Simulation summary

[LDA] TaMn [Pm-3m], (110) surface, 8.6 Å film: net spin moment = 0.27 μB/atom
[PBEsol] ZrCoHg [P6̄2m, no. 189] (remark: doubtful): net spin moment = 0.02 μB/atom
[HSE06] Zr₃TiVN₅ [Imm2, no. 44], (010) slab, 8.9 Å thick (remark: not the ground state): net spin moment = 0.29 μB/atom
[HSE06] ZrTi₄Co [P4/mmm, no. 123], (110) slab, 6.3 Å thick: net spin moment = 0.35 μB/atom
[LDA] CoPt2Cu2 [R-3m]: net spin moment = 0.42 μB/atom
[r2SCAN] Pd₂Ni [Immm, no. 71], (010) slab, 9.2 Å thick: net spin moment = 0.54 μB/atom
[r2SCAN+rVV10] Ti₄IrCo [P4/mmm, no. 123]: net spin moment = 0.09 μB/atom
[r2SCAN] Zr₃Co₃Zn₂Hg [Amm2, no. 38]: net spin moment = 0.14 μB/atom